First-principles data

When tetragonal SrAg2O4 (No. 88) (at a temperature of 300 K) is calculated with r²SCAN, the ω at 50% κph accumulation (100 nm grains) is 77 1/cm and the ω at 90% κph accumulation (100 nm grains) is 155 1/cm.
When holes in MgHg2CdS4 (I-42m) is calculated with r2SCAN+SOC (remark: The undoped crystal's own electrons and holes change the coefficient by 10 μV/K or more up to 10¹⁸ per cm³ at 900 K, and the second set's often at heavier doping and lower temperature too. Those values hang on the gap, and on giving electrons and holes the same relaxation time. r2SCAN usually makes a gap too narrow. HSE06 gives these bands a gap of 1.74 eV), the maximum PF/τ at 300 K with a Seebeck coefficient of at least 100 μV/K in magnitude is 16 ×10¹⁰ W/(m K² s).
When monoclinic SnTa2O6 (No. 15) (at a temperature of 600 K) is calculated with r²SCAN, the κ_lat (a axis) is 1.7 W m-1 K-1, the κ_lat (b axis) is 1.8 W m-1 K-1 and the c-axis phonon thermal conductivity kph is 2.5 W m-1 K-1.
We ran r²SCAN on hexagonal SmPtP (No. 187) and found that its superconducting Tc at mu* = 0.10 in the absence of 4f moments is 0.86 K and its superconducting Tc at mu* = 0.16 in the absence of 4f moments is 0.17 K.
We ran r2SCAN+rVV10 on tetragonal SnSe2 (No. 122) and found that its E_f is -0.38 eV per atom. Experiment gives SnSe2 (P-3m1) a formation enthalpy of -124.7 kJ/mol (298 K).
When tetragonal Ag6SiO4(SeO4) (No. 141) (at a temperature of 300 K) is calculated with r²SCAN, the phonon thermal conductivity is 1.2 W m-1 K-1, the lattice thermal conductivity κl in the absence of isotopic disorder is 1.2 W m-1 K-1, the lattice thermal conductivity at a crystallite size of 100 nm is 1.1 W m-1 K-1, the lattice thermal diffusivity is 0.49 mm²/s, the isochoric heat capacity per unit volume is 2.37 MJ/(m³ K) and the specific-heat-weighted anharmonic phonon linewidth in percent of frequency is 5.4.
When rhombohedral CsCr(CO3)2 (No. 148) (at a temperature of 300 K) is calculated with r2SCAN+U, the median mean free path of heat-carrying phonons is 13 nm, the median group velocity of heat-carrying phonons is 2.7 km/s and the median lifetime of heat-carrying phonons is 5.5 ps.
When triclinic CaBiO(PO4) (No. 2) (at a temperature of 300 K) is calculated with r²SCAN, the ω at 50% κph accumulation (100 nm grains) is 50 1/cm and the ω at 90% κph accumulation (100 nm grains) is 238 1/cm.
When tetragonal La3Ta2N6 (No. 139) is calculated with r²SCAN, the superconducting gap Δ is 0.043 meV, the London penetration length is 82 nm, the superconducting coherence length is 2300 nm, the renormalized Sommerfeld coefficient γ0(1 + λep) is 4.1 mJ/(K² mol of formula units), the spin-summed Fermi-level DOS is 0.11 per eV per atom and the unscreened plasma energy ħω_pl is 2.8 eV.
When electrons in NaSCN (Pnma) is calculated with HSE06+SOC, the Seebeck coefficient α for a doping density of 1e+18/cm³ at 900 K is -790 μV K⁻¹, the Seebeck coefficient α for a doping density of 1e+19/cm³ at 900 K is -591 μV K⁻¹, the Seebeck coefficient α for a doping density of 1e+20/cm³ at 900 K is -394 μV K⁻¹ and the Seebeck coefficient α for a doping density of 1e+21/cm³ at 900 K is -201 μV K⁻¹.
We ran HSE06+SOC on electrons in BaGa2O4 (Cc) and found that its Seebeck coefficient α for a doping density of 1e+18/cm³ at 900 K is -517 μV K⁻¹, its Seebeck coefficient α for a doping density of 1e+19/cm³ at 900 K is -321 μV K⁻¹ and its Seebeck coefficient α for a doping density of 1e+20/cm³ at 900 K is -142 μV K⁻¹.
We ran r²SCAN on rhombohedral Pd3Se2 (No. 155) and found that its average phonon frequency of the Pd atoms is 131 1/cm and its average phonon frequency of the Se atoms is 158 1/cm.